| Formula | Symmetry | Theory | Energy relative to the P3121 structure [meV/atom] |
|---|---|---|---|
| selenium (Se) | P3_221, #154 | rVV10 | 59.95 |